[ωB97X-D3(BJ)] initial complex formed between Ni(PF3)3 and H2O in the gas phase before the oxidative-addition step that yields NiH(OH)(PF3)3, singlet spin state: O–H separation for the bond that undergoes scission in the reaction = 0.97 Å, Mayer bond order (MBO) of the O–H bond cleaved during the reaction = 0.97, nickel–oxygen distance for the bond that the reaction forms = 2.16 Å, bond order (Mayer) of the Ni–O bond formed on going from reactants to products = 0.25, nickel–hydrogen distance for the bond that the reaction forms = 2.66 Å, bond order (Mayer) of the Ni–H bond formed on going from reactants to products = 0.00